Compound, Symmetry, Theory, Result, lab value
magnesium rhodium iridium phosphide Mg4Rh4Ir3P6, "Pm-3n, No. 223", DFT-PBEsol, density 8.76 g/cm3; N(EF) 0.29 per eV per atom, -
Ho-Ni-Bi compound HoNiBi2, "P4/nmm, No. 129", DFT (r2SCAN), density 11.23 g/cm3; signed distance to the hull of all other phases (positive above) 92 meV per atom; N(EF) 0.55 per eV per atom, -
LaNiAl, C2/m, DFT (r2SCAN), density 5.95 g/cm3; signed distance to the hull of all other phases (positive above) -25 meV per atom; cohesive energy Ec 4.59 eV atom⁻¹; N(EF) 0.43 per eV per atom, -
silver gold sulfide AgAuS2, "C2/m, No. 12", DFT (r2SCAN), density 7.26 g/cm3; signed distance to the hull of all other phases (positive above) -6 meV per atom; cohesive energy Ec 3.17 eV atom⁻¹, -
GaAl3O6, R3, DFT (r2SCAN), density 4.67 g/cm3; signed distance to the hull of all other phases (positive above) 10 meV per atom; cohesive energy Ec 6.06 eV atom⁻¹, -
uranium aluminum silicide UAl3Si, "P2/m, No. 10", DFT (r2SCAN), density 6.30 g/cm3; cohesive energy Ec 4.35 eV atom⁻¹; N(EF) 0.511 per eV per atom, -
YHCl, R-3m, vdW-DF-cx, density 3.79 g/cm3; signed distance to the hull of all other phases (positive above) -78 meV per atom; N(EF) 0.19 per eV per atom, -
La2TeBr2, "R-3m, No. 166", r²SCAN+rVV10, density 5.48 g/cm3; signed distance to the hull of all other phases (positive above) 37 meV per atom; cohesive energy Ec 4.71 eV atom⁻¹; N(EF) 0.47 per eV per atom, -
Np-Au-Pb compound NpAuPb, "F-43m, No. 216", DFT-PBE, density 12.69 g/cm3; signed distance to the hull of all other phases (positive above) 109 meV per atom; cohesive energy Ec 3.77 eV atom⁻¹; N(EF) 0.42 per eV per atom, -
Nd-Ni-In compound NdNiIn, "P-62m, No. 189", DFT (r2SCAN), density 8.22 g/cm3; signed distance to the hull of all other phases (positive above) 4 meV per atom; N(EF) 0.95 per eV per atom, -
CuAlI4, I-4, DFT (r2SCAN), density 4.37 g/cm3; signed distance to the hull of all other phases (positive above) -24 meV per atom; cohesive energy Ec 2.69 eV atom⁻¹, -
LaNiBi, P63/mmc, DFT-PBE, density 8.90 g/cm3; signed distance to the hull of all other phases (positive above) 88 meV per atom; cohesive energy Ec 4.46 eV atom⁻¹; N(EF) 0.33 per eV per atom, -
LuUSi, P4/nmm, DFT (r2SCAN), density 11.57 g/cm3; signed distance to the hull of all other phases (positive above) 46 meV per atom; cohesive energy Ec 5.34 eV atom⁻¹; N(EF) 0.74 per eV per atom, -
CaCu5-type SrCu5, -, DFT (r2SCAN), density 7.17 g/cm3; signed distance to the hull of all other phases (positive above) 0 meV per atom; cohesive energy Ec 3.59 eV atom⁻¹; N(EF) 0.48 per eV per atom, -
thallium barium bismuth fluoride TlBaBiF6, "Cmcm, No. 63", DFT (r2SCAN), density 6.69 g/cm3; signed distance to the hull of all other phases (positive above) 49 meV per atom; cohesive energy Ec 4.26 eV atom⁻¹, -
BaSr(CO3)2, "P21/m, No. 11", DFT (r2SCAN), density 4.08 g/cm3; signed distance to the hull of all other phases (positive above) 5 meV per atom; cohesive energy Ec 6.06 eV atom⁻¹, -
lead metavanadate (PbV2O6), "C2/m, No. 12", r²SCAN+U, density 5.72 g/cm3; signed distance to the hull of all other phases (positive above) 23 meV per atom, PbV2O6 (Pnma): density 5.88 g/cm³
cesium rubidium gadolinium oxide Cs3Rb4GdO5, "P1, No. 1", DFT (r2SCAN), density 4.73 g/cm3; signed distance to the hull of all other phases (positive above) 9 meV per atom; cohesive energy Ec 3.41 eV atom⁻¹, -
silver titanium sulfide Ag4TiS4, "I-42m, No. 121", r²SCAN+rVV10, density 5.52 g/cm3; signed distance to the hull of all other phases (positive above) 16 meV per atom; cohesive energy Ec 3.88 eV atom⁻¹, -
Hf-V-Ga compound HfV2Ga4, "I4/mmm, No. 139", DFT (r2SCAN), density 8.79 g/cm3; N(EF) 0.30 per eV per atom, -
calcium iridium gallium carbide Ca2IrGaC6, "P-6m2, No. 187", DFT (r2SCAN), density 5.01 g/cm3; cohesive energy Ec 6.28 eV atom⁻¹; N(EF) 0.29 per eV per atom, -
cadmium orthogermanate (Cd2GeO4), "Cmcm, No. 63", r²SCAN+rVV10, density 6.50 g/cm3; cohesive energy Ec 4.17 eV atom⁻¹, "Cd2GeO4 (olivine, Pnma): density 6.4 g/cm³ (direct density measurement)"
hafnium molybdenum carbide Hf3Mo2C4, "R-3m, No. 166", DFT (r2SCAN), density 11.52 g/cm3; signed distance to the hull of all other phases (positive above) 39 meV per atom; cohesive energy Ec 7.48 eV atom⁻¹; N(EF) 0.30 per eV per atom, -
CsCu5TeSe2, "Pm, No. 6", DFT (r2SCAN), density 6.71 g/cm3; cohesive energy Ec 3.38 eV atom⁻¹; N(EF) 0.016 per eV per atom, -